DFT results

hexagonal Cu3In (space group P6_3/mmc) | r²SCAN | average volume per atom 14 Å^3/atom
Sr2Cu(BO3)2 (space group P21/c) | r²SCAN | enthalpy of formation -2.6 eV atom⁻¹
orthorhombic Sr3Cu4Ge4 (space group Immm), (121) surface plane | r²SCAN | work function Φ 3.3 eV
orthorhombic HfGeTe4 (space group Cmc2_1), (010) surface plane | r2SCAN+D4 | ionization energy 4.8 eV
Ti3CrCo2 (space group Cmmm), (010) surface | r²SCAN | E_ads(H) from r2SCAN -0.91 eV | r2SCAN Ead(OH) -2.098 eV | r2SCAN adsorption energy of H relative to that of OH 1.19 eV
orthorhombic Sc4PdTe (space group Pnma) | r²SCAN | average volume per atom 22 Å^3/atom
triclinic BaHf7RuO16 (space group P1), (2-12) surface plane | r²SCAN (remark: may be polar) | surface energy γ 1.0 J/m^2
tetragonal SmNiSb2 (space group P4/nmm) | r2SCAN+rVV10 | equilibrium crystal shape (ECS) elongation 1 | flatness of the crystal's equilibrium form 1.09 | surface area fraction of the dominant form on the equilibrium crystal shape 35 % | average surface energy γ_avg of the Wulff particle 1.06 J/m^2 | formation energy ΔEf for a 5 nm crystallite -0.630 eV atom⁻¹ | equilibrium crystal shape (ECS) sphericity Ψ 0.96
monoclinic Sb4(AsO4)(PO4)3 (space group Cm) | r2SCAN+rVV10, harmonic | r2SCAN frequency of the lowest optical mode at Γ (negative values denote imaginary frequencies) 52 cm⁻¹ | max. phonon frequency at q = 0 (r2SCAN, without NAC) 1098 cm⁻¹ | minimum r2SCAN phonon frequency at cell-doubling zone-boundary points (negative if imaginary) -47 cm⁻¹ | wavenumber of the largest imaginary mode at the r²SCAN level (written as negative, 0 if absent) -47 cm⁻¹ | highest r2SCAN phonon frequency 1162 cm⁻¹
monoclinic Ta2Nb3C4 (space group C2/m) | r²SCAN | ρ 10.38 g/cm^3 | decomposition energy (negative if stable) 35 meV atom⁻¹ | E_coh 7.94 eV atom⁻¹ | D(EF) 0.28 per eV per atom
Y3Cu2Al7 (space group R-3m) | r²SCAN | enthalpy of formation -0.5 eV atom⁻¹
monoclinic Sc31AsO64 (space group Cm) | r²SCAN | ρ 4.07 g/cm^3 | decomposition energy (negative if stable) 114 meV atom⁻¹ | E_coh 6.28 eV atom⁻¹